r²SCAN+rVV10 gives aniline adsorbed on a free monolayer of MoS2, with one top S in 16 missing (not dissociated, surface concentration 0.72E14 cm-2) a net Bader charge on the adsorbate of 0.07 e and a vacuum level shift on adsorption of 0.00 eV.
ωB97M-V/SMD//B3LYP-D4 gives the aqueous cleavage of the Hf-N bond of Hf(NH2)3-NHHf(NH2)3 (a cluster model of a nitrogen-rich nitride of Hf) by HF2⁻ (3 additional explicit H₂O, etchant at 1 mol L⁻¹, path starting with binding of the new group at the metal center) (remark: this method missed its lab check; includes the metal's uptake of water; the metal may hold too few waters; forms with a further bridge, which can be much lower, were left out) a Gibbs energy of the fourth transition state relative to the separated reactants (Hf-N breaks, 25 °C) of -375.9 kJ/mol and a Gibbs energy of the product complex relative to the separated reactants (25 °C) of -426.6 kJ/mol.
HSE06 hybrid DFT gives a H_i center in GaAs (net charge +1 e) (remark: from a small supercell, whose images affect the defect strongly; rough, as an atom is too loosely held to be harmonic) an on-site force constant of H (softest direction) of 0.5 eV/Å², an on-site force constant of H (intermediate direction) of 0.5 eV/Å² and an on-site force constant of H (stiffest direction) of 16.7 eV/Å².
optB88-vdW//PBE0-D3(BJ) gives the gas-phase reaction SiH2Cl2 → SiHCl + HCl (remark: not checked against measurements) a reaction enthalpy at 298 K of 266.1 kJ/mol.
HSE06 ΔSCF on r²SCAN+rVV10 geometries predicts that a surface Mg atom (bonded to 5 O; 1.1 Å below the adsorbate-free surface's top heavy atom; one of 3 alike) beside the adsorbed product of the step OH* + EtSH → SEt* + H2O on OH-terminated MgO(111) with a bridging OH density of 13.1 nm⁻² (adsorbed at an areal density of 1.09/nm²) (remark: its lab check passed, but had no case like this; its calibration, in a metal, may not carry over; the product may have lower forms) has a core-level Mg 2p3/2 binding energy (from the vacuum level of the adsorbate-free surface, calibrated to one measured line) of 51.76 eV.
RPBE ΔSCF on r²SCAN+rVV10 geometries predicts that a C atom (bonded to H, N and C, and to Cu of the surface; one of 2 alike) of intact adsorbed pyridine on bare Cu(100) surface (adsorbed at an areal density of 0.99/nm²) (remark: not checked against measurements) has a core-level C 1s binding-energy shift (relative to C bonded to H, N and C in gaseous pyridine, after adding the adsorbate-free surface's work function) of -1.98 eV.
rev-vdW-DF2 predicts that Mo(PhEt) adsorbed on Mo(110) precovered with 8.0 O per nm² (1.12 nm² cell, PhEt: ethylbenzene) (remark: this method missed its lab check on clean surfaces) has a formation energy (against Mo(s), CH4(g) and H2(g)) of 6.94 eV.
transition-state theory on HSE06-D3(BJ)//r²SCAN+rVV10 predicts that 1-hexene adsorbed on amorphous Si3N4 film surface with NH2 and NH site densities of 4.3 and 4.3 nm⁻², respectively (A = 1.16 nm², P = 10 Pa) (remark: not checked against measurements; one patch of a glass that a learned potential made; the slab has a lower form) has a log10 of the equilibrium fractional coverage by the intact molecule, ignoring reactions (250 °C) of -5.8.
rev-vdW-DF2 gives the reaction SiBr* → Br* + Si* on Si-terminated C54-TiSi2(111) (remark: this method missed its lab check) an activation barrier from the adsorbed reactant of 0.27 eV.
a mean-field microkinetic model on RPBE//rev-vdW-DF2 (worse than guessing on published processes) predicts that thermal ALD of RuAl on Al-terminated RuAl(100) from Ru(acac)2(CO)2, then AlH3(N(CH3)3) (doses: 10 Pa for 2 s then 100 Pa for 10 s, with 5 s purges, acac: acetylacetonate) (remark: this model missed its lab check; the model has no sink for the precursor's carbon, so any that stays limits growth; some by-products' volatility is assumed; the cycles deposit an excess of the co-reactant's metal, with solid Al2O3 favoured; the co-reactant alone keeps depositing its own metal) has a net Al growth per cycle (200 °C) of 6.7 atoms/nm², a net Ru growth per cycle (200 °C) of 0.00 atoms/nm², a net Al growth per cycle (300 °C) of 1400 atoms/nm² and a net Ru growth per cycle (300 °C) of 0.00 atoms/nm².
DD-PBE0 on HSE06 geometries gives the (F_O–F_i) defect complex in InGaZnO4 (P2/m, #10) (Ga and Zn ordered in rows, charge +1, spin 1/2, on the O site with 2 Ga and 2 Zn at a mean 1.99 Å, about C1 symmetry, nucleus: In with 6 O at 2.16 to 2.23 Å, 5.15 Å from the atom with the most spin) a quadrupole coupling eQVzz/h of ¹¹⁵In of 188 MHz and a net spin on the atom (in its Voronoi cell) of -0.001 electrons.
scalar-relativistic Hartree-Fock predicts that the isolated neutral C–Zr diatomic system (lowest state identified, atoms colliding head-on, vs. initial relative kinetic energy) (remark: not checked against measurements) has a distance of closest approach (at 1000 eV) of 0.3979 Å and a distance of closest approach (at 3000 eV) of 0.2519 Å.
DFT (PBEsol) predicts that diffusion of the pair of substitutional O and a vacancy on N sites along the Σ3 (111)[1-10] symmetric tilt grain boundary in rock-salt TiN (remark: not checked against measurements) has a segregation energy from the same defect in bulk TiN (negative if bound) of -0.17 eV.
ωB97X-D3(BJ) predicts that gaseous YCl2(NEtMe) (name: dichloro(ethylmethylamido)yttrium) has a Y-Cl distance (center to ligand) of 2.471 Å, a Y-N distance of 2.102 Å, a Cl-Y-Cl angle of 122 degrees, a smallest Cl-Y-N angle of 116 degrees and a largest Cl-Y-N angle of 121 degrees.
rev-vdW-DF2 predicts that scission of PH2* into PH* and H* on the (011) face of IrSi terminated by Si (axes b < a < c) has a P-H distance in the transition state (breaking bond) of 1.86 Å, a magnitude of the transition state's imaginary frequency (rigid slab) of 796 cm-1, a net Bader charge on the adsorbate in the transition state of -0.23 e and a zero-point correction to the forward barrier of -0.13 eV.
r²SCAN+rVV10 gives the reaction N-H* + Hf(NEtMe)4 → N-Hf(NEtMe)3* + HNEtMe (first ligand exchange) on AlN(10-10), with one NH2 on each top Al and one H on each top N (0.93 nm² cell) (remark: crowded by its periodic images) a zero-point correction to the activation barrier (from the adsorbed state) of -0.12 eV and a zero-point correction to the transition-state energy (relative to the separated reactants) of -0.09 eV.